Calculated properties

[r2SCAN+rVV10 with HSE06 band edges] MgHg2S3 (space group Imm2), Hg monovacancy, in the growth environment that most promotes this defect (remark: further charges may be stable): formation energy at the VBM for charge state +4 = 0.56 eV, formation energy at the VBM for charge state +3 = 0.90 eV, formation energy at the VBM for charge state +2 = 0.95 eV, formation energy at the VBM for charge state +1 = 1.67 eV, formation energy at the VBM for charge state 0 = 2.02 eV, formation energy at the VBM for charge state -2 = 3.54 eV